DFT results

## gas-phase ion-pair formation e⁻ + Ge(OEt)2 → Ge(OEt)⁺ + OEt⁻ + e⁻
B2GP-PLYP-D3(BJ)//ωB97X-D3(BJ) results
remark: not checked against measurements
thermochemical threshold Eth(0 K): 8.68 eV

## amorphous indium gallium zinc oxide with an atomic ratio of In:Ga:Zn = 1:3:6, Zn atom (with a share of the trapped electrons; neighbours O at 1.95, 1.96 and 2.37 Å; nearest metal Zn at 2.58 Å; 3.72 Å from the defect) at an O vacancy holding one H (charge -1; as H on metal; the missing O was bonded to 2 Ga and 2 Zn; nearest metals Ga at 1.8 Å, Ga at 2.2 Å, Zn at 2.4 Å, Zn at 2.6 Å and Zn at 2.9 Å)
LAK on r2SCAN geometries results
remark: such values missed their lab check; a learned potential made the glass; metals trap two of the electrons, and in HSE06 such forms are almost never as stable as charge +1
nuclear quadrupole coupling constant C_Q of ⁶⁷Zn: 30.0 MHz
electric-field-gradient (EFG) asymmetry η: 0.28

## 4H-silicon carbide, O_i–F_C, 4H polytype, charge 0, spin 1/2, on the quasi-cubic site of C, about Cs symmetry, nucleus: O with 2 Si at 1.64 to 1.65 Å, part of the defect, 2.79 Å from the atom with the most spin
DD-PBE0 on HSE06 geometries results
remark: probably depends on the cell's size
¹⁷O hyperfine coupling (Axx + Ayy + Azz)/3: -48.6 MHz
oxygen-17 anisotropic hyperfine constant b, defined by A∥ = a + 2b: -1.54 MHz
electric quadrupole interaction constant eQV_zz/h of O-17: -5.96 MHz
∫(ρ↑ − ρ↓) dV over the atom's Voronoi cell: 0.021 electrons

## aqueous equilibrium [B(OH)4]⁻ + C6H6O2 ⇌ [B(C6H4O2)(OH)2]⁻ + 2 H2O, ligand, in any protonation state: catecholate
r2SCAN-D4/SMD//B3LYP-D4 with 12 explicit outer waters results
remark: not checked against measurements, and ωB97M-V/SMD's mean absolute error on binding constants is 1.8 log units
logarithmic equilibrium constant log K at 25 °C: 4.6

## amorphous Al2O3 capacitor with TiN(001) electrodes and 5.2 excess O atoms per nm², Al atom (bonded to 5 O at 1.78 to 2.09 Å; 2.1 Å from the defect's centre; 3.8 Å into the amorphous Al2O3 from the electrode's outer plane) at interstitial H (2.5 Å into the amorphous Al2O3 from the electrode's outer plane) in a stack
PBEsol ΔSCF on r2SCAN geometries results
remark: atoms' shifts narrowly missed their lab check; one small model of the interface; the stack has a lower, rebuilt form; the frozen core made Al's shifts 12% off in test molecules
Al 2p core-level shift relative to the same atom in the defect-free structure: 0.77 eV
Al 2p chemical shift due to initial-state effects, relative to the same atom in the defect-free system: 0.76 eV
Al 2p ΔBE, final-state part (with defect minus without, same atom): 0.01 eV

## electron-impact fragmentation of AlH2(OSiH3) gas into the cation AlH(OSiH3)⁺ and the atomic anion H⁻
ωB97M-V//ωB97X-D3(BJ) results
remark: not checked against measurements
thermochemical threshold Eth(0 K): 9.75 eV

## pristine p(2×2)-reconstructed Si(100) with buckled dimers, C atom (bonded to 3 F and C; one of 2 alike) of intact adsorbed hexafluoroacetylacetone (enol), coverage = 0.85/nm2
HSE06 ΔSCF on r2SCAN+rVV10 geometries results
remark: not checked against measurements; less sure, as electrons probably drifted into a level that the hole pulls down
C 1s core-level shift with respect to the C atom of gaseous hexafluoroacetylacetone that is bonded to 3 F and C and lies 1.32, 1.34, 1.35 and 1.54 Å from its heavy neighbours: -1.60 eV

## Hf-doped ZnO (P63mc, 2.78% of Zn sites substituted, 1.2×10²¹ cm⁻³), neutral dopants arranged periodically, fixed undoped r2SCAN cell, without spin-orbit interaction
HSE06 on r2SCAN geometries results
remark: not checked against measurements
height of the Fermi level above the conduction band bottom for rigid-band doping of the pure crystal to the same free-electron density: 1.663 eV
g(EF) of the undoped host in the rigid-band model at equal electron concentration: 2.9e+21 per eV per cm³